DFT results

| Compound | Space group | System | Functional | Direction-averaged surface stress (tensile positive) [N/m] |
|---|---|---|---|---|
| C15 Fe2Y(1 1 1) | Fd-3m | outermost layer half a layer of Fe, subsurface Y | r2SCAN meta-GGA | 2.4 |
| Sn2PtSr2(0 0 1) | C2/m | outermost layer SrSn, subsurface Sr | r2SCAN meta-GGA | 0.5 |
| Ru(10-10) | P63/mmc | outermost layer Ru, subsurface 2 Ru | r2SCAN meta-GGA | 2.8 |
| ZnTi2B2(1 1 0) | Cmmm | outermost layer half a layer of Zn, subsurface B | r2SCAN meta-GGA | 2.4 |
| CuBa2F6(1 1 0) | Cmce | outermost layer F, subsurface Ba | r2SCAN meta-GGA | 0.5 |
| Co5NiS8(1 1 0) | F-43m | outermost layer half a layer of S, subsurface half a layer of Co, half a layer of S and NiCo3S4 | r2SCAN meta-GGA | 0.8 |
| hexagonal Ni2P(10-10) | - | outermost layer Ni, subsurface P, Ni and Ni2P | r2SCAN meta-GGA | 2.1 |
| SnNi4Zr(1 0 0) | F-43m | outermost layer half a layer of Zr, subsurface 2 Ni | r2SCAN meta-GGA | 1.9 |